DFT results

Within r2SCAN+rVV10, the reaction W-O + H2O → W-OH + H-O of one molecule with one W-O bond in WO3 with an amorphous structure (at one 1.69 Å bond picked as typical, with the attacked W bonded to 5 O, and the leaving O to 1 W, at the transition state) (remark: a learned potential made the glass; its cells are open ones, with large voids; the attacked bond doesn't fully break) is found to have a Bader charge of the attacked W of 3.07 e, a Bader charge of the leaving O of -0.97 e, a Bader charge of the molecule's O of -1.26 e and a Bader charge of the transferred H of 0.64 e.